Crystal & Symmetry & System & Functional & Remark & Result \\
\hline
gas-phase dissociative electron attachment e⁻ + AgCl(CNMe) → Ag(CNMe) + Cl⁻ & - & CNMe: methyl isocyanide & ωB97M-V//ωB97X-D3(BJ) & not checked against measurements & minimum energy thermochemically required for the reaction at 0 K 1.03 eV \\
ordered Hf0.5Zr0.5O2 & No. 7 & Ga on the Hf site, net magnetization 2 μB (q = +1), 1 μB (q = 0), metastable geometry for q = +1 & HSE & the same atoms are lower as another defect; the host also self-traps holes; from an extrapolated curve; such barriers missed their lab check, and real ones can be far lower & classical hole-capture energy barrier from the crossing of the configuration-coordinate curves, initial charge 0 0.08 eV; hole capture barrier from Marcus theory (initial charge state 0) 0.09 eV \\
gaseous acac & - & name: the neutral radical of the acetylacetonato ligand & CCSD(T)//ωB97X-D3(BJ) & - & EA_ad 2.75 eV \\
CuCl(110) & - & reaction Cu* + Cl* + CNCH3(g) → Cu vacancy + CuCl(CNCH3)(g) at a top Cu atom (originally bonded to 3 Cl), 1.60 nm² cell & ωB97M-V//r2SCAN+rVV10 & not checked against measurements; the whole slab distorted, so it may not be the real surface & ΔE_rxn per atom removed (overall reaction) 0.94 eV \\
amorphous In-Ga-Zn oxide (In:Ga:Zn = 5:1:6) & - & O atom (bonded to 2 In and 2 Zn; 3.56 Å from the defect) at an O vacancy holding one H (charge +1; as H on metal; the missing O was bonded to 2 In and 2 Zn; nearest metals Zn at 2.0 Å, In at 2.3 Å, Zn at 2.4 Å, In at 2.5 Å and Zn at 2.9 Å) & LAK on r2SCAN geometries & such values missed their lab check; a learned potential made the glass & NQCC C_Q for ¹⁷O 3.45 MHz \\
chlorinated monoclinic HfO2(-111), with 2.3 terminal Cl and 6.9 bridging Cl per nm² & - & etch step *HfCl2 + *O + HF(g) + H2O(g) → *HfCl2-F + *O-H + H2O(g) (HF splitting its H-F bond over HfCl2 and O, with H2O as the proton's relay), at a site where one Hf atom starts bonded to O at 1.98, O at 2.03, O at 2.06, O at 2.17, O at 2.31, Cl at 2.42, Cl at 2.73 Å, 1.31 nm² cell & rev-vdW-DF2//r2SCAN+rVV10 & not checked against measurements; a barrierless path may exist; a higher saddle may lie on the way; includes the strain of a crowded layer & activation energy E_a, referenced to the adsorbed state 1.23 eV; transition-state energy relative to the separated reactants 0.44 eV; barrier for the reverse step, starting from the adsorbed products 0.03 eV \\
freestanding (001)-oriented tetragonal ZrO2 (P42/nmc) thin film with a thickness of 6 cation layers & - & indexing cell: 3.6 × 3.6 × 5.2 Å, adsorbate: O (as peroxide), coverage per face: 1 O per 26 Å² cell & LDA on r2SCAN+rVV10 geometries & not checked against measurements & surface energy (mean of both faces, relative to the crystal and free O2 at 0 K) 1.38 J/m^2; excess energy over the bulk monoclinic (P21/c) polymorph and free O2 molecules at 0 K 425.8 meV per cation; polymorph energy of the bulk from which the slab was cut, measured from the monoclinic (P21/c) bulk 54.7 meV per cation; E_ads per O bound as peroxide (vs. bare film + O2, negative if favorable) -0.458 eV; magnitude of the vacuum-level offset between the two faces 0.00 eV \\
beta-Si3N4 & - & H interstitial adjacent to a H interstitial, charge -1, spin 1/2, about Cs symmetry, nucleus: Si with 4 N at 1.70 to 1.74 Å, 3.13 Å from the atom with the most spin & HSE & this charge is never the stable one; the isotropic part lacks core polarization & ²⁹Si principal hyperfine coupling constant (smallest in magnitude) -107 MHz; ²⁹Si principal hyperfine coupling constant (intermediate in magnitude) -108 MHz; largest-magnitude principal component of A(²⁹Si) -127 MHz \\
adsorbed CF2 on bare Mo(110) & - & molecular adsorption, coverage 0.89 nm⁻² & vdW-DF2 & at best metastable, as a reacted form is lower in r2SCAN+rVV10 & shortest interfacial C-Mo bond, adsorbate C to substrate Mo 2.10 Å \\
wurtzite AlN with Gd on 33.3% of the cation sites & - & (0001) film at +2% biaxial strain, one quasi-random Al32Gd16N48 cell, lowest unconstrained path found for polarization reversal in 48 formula units & r²SCAN & not checked against measurements & energy barrier to polarisation reversal, ΔE_b 26.2 meV per formula unit \\
Mo(CO)6 adsorbed on bare NiAl(110) & - & coverage 1.08 per nm², intact & vdW-DF2 & the same calculation in r2SCAN+rVV10 missed its lab check; at best metastable, as a reacted form is lower in r2SCAN+rVV10 & adsorption energy, defined as E(adsorbate/surface) − E(surface) − E(free adsorbate) 0.77 eV \\
rutile SnO2 & P42/mnm & Mg on Sn's site, charge 0, spin 1, about C2v symmetry, nucleus: Sn with 6 O at 2.01 to 2.08 Å, 4.68 Å from the atom with the most spin, mean of 2 alike & HSE & the isotropic part lacks core polarization & smallest-magnitude principal value of the ¹¹⁹Sn hyperfine tensor 7.76 MHz; A(¹¹⁹Sn) principal value (middle in magnitude) 7.89 MHz; largest-magnitude ¹¹⁹Sn A-tensor principal component 8.21 MHz \\